Fe replacing Pt (site 3 of 3) in NbV₄Pt₅ (P4/mmm) (20% Fe-doped) was studied in optB88-vdW, where its mean density of states in a window of roughly ±0.4 eV centred on E_F equals 0.960 states/eV per atom.

Cl replacing B in Ba₂Pt₆BGe (R-3m) (sublattice concentration 1/4) was studied in MS-B86bl, where its mean density of states in a window of roughly ±0.4 eV centred on E_F equals 0.377 states/eV per atom.

UCoGa₅ (P4/mmm) was studied in DFT (PBEsol), where its mean density of states in a window of roughly ±0.4 eV centred on E_F equals 0.916 states/eV per atom.

Sr₂CuS₂O (Immm) was studied in DFT (r2SCAN), where its mean density of states in a window of roughly ±0.4 eV centred on E_F equals 0.157 states/eV per atom.

Neutral Pt on the Mg site in Sr₂MgPt₄Ga₃ (P-4m2) (40-atom simulation cell) was studied in rMS-RPBEl, where its mean density of states in a window of roughly ±0.4 eV centred on E_F equals 0.439 states/eV per atom.

Hf₆PtAl₂ (P-62m) was studied in HSE12, where its mean density of states in a window of roughly ±0.4 eV centred on E_F equals 0.517 states/eV per atom.

Au replacing Ta (6-fold site) in Ta₄AlC₃ MAX phase (3.12% Au-doped) was studied in r2SCAN+SOC, where its mean density of states in a window of roughly ±0.4 eV centred on E_F equals 0.278 states/eV per atom.

Within DFT (r2SCAN), Co substituting for Ni (site 4 of 4) in Pt2Ni12Si7 (P-6) (8.33% Co) is found to have a mean density of states in a window of roughly ±0.4 eV centred on E_F of 0.449 states/eV per atom, a DOS spin polarization near E_F of -7.77 %, a total spin magnetic moment of the cell of 0.994 Bohr magnetons and a maximum site-projected spin moment of 1.167 Bohr magnetons.

Within DFT (PBEsol), the neutral C vacancy in TaC (I4/mmm) (-1.6% biaxial strain in the (001) plane, 32-atom supercell) is found to have a mean density of states in a window of roughly ±0.4 eV centred on E_F of 0.312 states/eV per atom.

Within DFT (r2SCAN), a neutral Hf-on-Nb antisite in Hf5NbN6 (R32) (48-atom cell) is found to have a mean density of states in a window of roughly ±0.4 eV centred on E_F of 0.265 states/eV per atom.

Within AM05, a neutral Mg vacancy (site 2 of 4) in Mg6ZnGa (Amm2) (32-atom cell) is found to have a mean density of states in a window of roughly ±0.4 eV centred on E_F of 0.362 states/eV per atom.

Within DFT (r2SCAN), Na replacing Mo in AlB2-type MoB₂ (sublattice concentration 1/18) is found to have a mean density of states in a window of roughly ±0.4 eV centred on E_F of 0.451 states/eV per atom.

In replacing Al (3-fold site) in IrAl₃ (P6₃/mmc) (4.17% In-doped) was studied in DFT (r2SCAN), where its mean density of states in a window of roughly ±0.4 eV centred on E_F equals 0.186 states/eV per atom.

Hf replacing Np in NpH₂ (Fm-3m) (sublattice concentration 1/16) was studied in DFT (PBEsol) (remark: not the ground state), where its mean density of states in a window of roughly ±0.4 eV centred on E_F equals 1.396 states/eV per atom, its DOS spin polarization near E_F equals 76.09 %, its total spin magnetic moment of the cell equals 57.63 Bohr magnetons and its maximum site-projected spin moment equals 2.906 Bohr magnetons.

Sr₂Lu₂CP₂ (P-6m2) ((0001) biaxial strain ε_∥ = -0.75%, ordered-cell indexing) was studied in r2SCAN+rVV10, where its mean density of states in a window of roughly ±0.4 eV centred on E_F equals 0.218 states/eV per atom.

The neutral Sc vacancy (6-fold site) in Sc₂CoSi₂ (C2/m) (30-atom simulation cell) was studied in DFT (LDA), where its mean density of states in a window of roughly ±0.4 eV centred on E_F equals 0.653 states/eV per atom.

Within hybrid DFT (HSE06), a neutral Ga self-interstitial in InGaNAs (Pmm2) (32-atom simulation cell) is found to have a mean density of states in a window of roughly ±0.4 eV centred on E_F of 0.122 states/eV per atom.

Al replacing Sn in La₃Pd₂NiSn₃ (P31m) (sublattice concentration 1/9) was studied in N12, where its mean density of states in a window of roughly ±0.4 eV centred on E_F equals 0.484 states/eV per atom.

Ni₈Ge (I4/mmm) was studied in DFT (PBEsol), where its mean density of states in a window of roughly ±0.4 eV centred on E_F equals 1.435 states/eV per atom, its DOS spin polarization near E_F equals -30.92 % and its maximum site-projected spin moment equals 0.348 Bohr magnetons.

Within DFT (r2SCAN), Ag substituting for Fe in D019 Fe3Ga (P63/mmc) (8.33% Ag) is found to have a mean density of states in a window of roughly ±0.4 eV centred on E_F of 0.602 states/eV per atom, a DOS spin polarization near E_F of -42.02 %, a total spin magnetic moment of the cell of 28.39 Bohr magnetons and a maximum site-projected spin moment of 2.784 Bohr magnetons.

A neutral Al self-interstitial in ordered Hf₀.₅Zr₁.₅AlC (P3m1) (32-atom simulation cell) was studied in r2SCAN-L, where its mean density of states in a window of roughly ±0.4 eV centred on E_F equals 0.324 states/eV per atom.

AgPd₅Al₉ (R3) was studied in TM, where its mean density of states in a window of roughly ±0.4 eV centred on E_F equals 0.228 states/eV per atom.

Within DFT (r2SCAN), Hf₅Sn₃B₄N₄ (Cm) is found to have a mean density of states in a window of roughly ±0.4 eV centred on E_F of 0.235 states/eV per atom.

Within DFT (LDA), In substituting for Al (site 1 of 3) in TiRu6Al5 (C2/m) (1 in 15) is found to have a mean density of states in a window of roughly ±0.4 eV centred on E_F of 0.764 states/eV per atom.